CNOF5 (space group Pm, monoclinic) by BSE on r2SCAN => N K-edge XLD 24.244 Mb, energy of the first N K-edge peak below the conduction band minimum (BSE) 10 eV
(HF)4(NO2F) (space group P1, triclinic) by BSE on r2SCAN => N K-edge XLD 21.996 Mb, energy of the first N K-edge peak below the conduction band minimum (BSE) 8.9 eV
CuNBr (space group P-3m1, trigonal) by BSE on r2SCAN => N K-edge XLD 16.314 Mb, energy of the first N K-edge peak below the conduction band minimum (BSE) 4.3 eV
NOF (space group Pmn21, orthorhombic) by BSE on r2SCAN => N K-edge XLD 25.318 Mb, energy of the first N K-edge peak below the conduction band minimum (BSE) 8.1 eV
NH3OF4 (space group R3) by BSE on r2SCAN => N K-edge XLD 26.536 Mb, energy of the first N K-edge peak below the conduction band minimum (BSE) 9.1 eV
(HF)2(NOF3) (space group Pm) by BSE on r2SCAN => N K-edge XLD 25.574 Mb, energy of the first N K-edge peak below the conduction band minimum (BSE) 6.6 eV
(H3O)NO3 (space group R3) by BSE on r2SCAN => N K-edge XLD 21.891 Mb, energy of the first N K-edge peak below the conduction band minimum (BSE) 7.1 eV
(HF)3(NF3) (space group R-3, rhombohedral) by BSE on r2SCAN => N K-edge XLD 16.263 Mb, energy of the first N K-edge peak below the conduction band minimum (BSE) 9.6 eV
(NO)(BF4) (space group Cm, monoclinic) by BSE on r2SCAN => N K-edge XLD 25.959 Mb, energy of the first N K-edge peak below the conduction band minimum (BSE) 8.4 eV
NH4F (space group P63mc) by BSE on r2SCAN => N K-edge XLD 0.703 Mb, energy of the first N K-edge peak below the conduction band minimum (BSE) 0.3 eV
NO3Br (space group P21/m, monoclinic) by BSE on r2SCAN => N K-edge XLD 21.384 Mb, energy of the first N K-edge peak below the conduction band minimum (BSE) 6.2 eV
NO2Br (space group Pmmn, orthorhombic) by BSE on r2SCAN => N K-edge XLD 20.760 Mb, energy of the first N K-edge peak below the conduction band minimum (BSE) 5.2 eV